Calculated properties

## Ru (elemental ruthenium) (space group P6_3/mmc), N-O interstitial pair, 96-site supercell, 2.48 Å apart, sharing 2 host neighbours, N beside 6 Ru, O beside 4 Ru
PBEsol on rescaled r2SCAN geometries results
remark: not checked against measurements
binding energy of the complex (positive if association is favoured): -0.166 eV

## initially bare Co(0001), after adsorbing 9.5 Cl per nm², 0.63 nm² cell
rev-vdW-DF2//r2SCAN+rVV10 results
remark: r2SCAN+rVV10 missed its lab check on level shifts
Φ: 5.41 eV
shift in work function (ΔΦ) caused by the surface modification: 0.18 eV

## gas-phase dissociation ZrCl2(OiPr) → ZrCl(OiPr) + Cl
CCSD(T)//ωB97X-D3(BJ) results
remark: not checked against measurements; a ground state's spin is unsure
bond dissociation energy at 0 K: 5.43 eV

## O vacancy close to the GaN(0001)/Al2SiO5 interface, 3.0 Å into the amorphous Al2SiO5 from interface 1, the Ga face, (0001), of GaN against Al2SiO5, total charge +1, reaction: H in the O vacancy → the vacancy + H on a nearby anion
HISS results
remark: one path at one site in one model; the products have a lower arrangement; not checked against measurements
activation energy of the reverse reaction: 1.00 eV
energy of the final state relative to the initial state: 1.23 eV

## reaction MoI2* + H* → MoI* + HI* on Mo/Si-terminated tetragonal MoSi2(110)
harmonic transition-state theory on RPBE//rev-vdW-DF2 results
remark: a lower path, on which other bonds change too, may exist
log10 of the forward rate constant in s⁻¹ at 200 °C, per site at unit coverages: -7.6
log10 of the forward rate constant in s⁻¹ at 300 °C, per site at unit coverages: -4.0
log10 of the forward rate constant in s⁻¹ at 400 °C, per site at unit coverages: -1.5
log10(k_rev/s⁻¹) at 300 °C, per site at unit coverages: 11.1

## adsorbed CH2NN on Pt(111)
rev-vdW-DF2 results
remark: this method missed its lab check
formation energy referenced to gas-phase CH4, NH3 and H2: 2.97 eV

## gas-phase protolysis Ni(Me-amd)2 + N2H4 → Ni(Me-amd)(NH2NH) + HMe-amd, HMe-amd: N,N'-dimethylacetamidine, Me-amd: N,N'-dimethylacetamidinate
ωB97X-D3(BJ) results
R_Ni–N (reacting bond in reactant 1): 1.92 Å
first-reactant Mayer bond order for the Ni–N bond that undergoes reaction: 1.21
atomic charge of Ni in the first reactant from Hirshfeld population analysis: 0.18 e
H–N interatomic distance for the bond undergoing reaction in the second reactant: 1.02 Å
MBO(H–N) for the reacting bond in the second reactant: 0.99

## 2H-molybdenum(IV) sulfide, H–vacancy defect pair (H_i–Vac_Mo), 2H polytype, at the measured lattice, charge -3, Cs symmetry, local vibrational mode: the 2nd highest of 3, a bend or wag of H across its bond to S
r2SCAN results
remark: the structure may be metastable in r2SCAN
proportion of the vibrational mode's kinetic energy localised on the hydrogen of the defect: 0.96
squared amplitude of the normalised mass-weighted eigenvector on one S atom at a distance of 1.35 Å from the defect H: 0.03
inclination to the c axis of the motion of the hydrogen atom in the defect: 47 °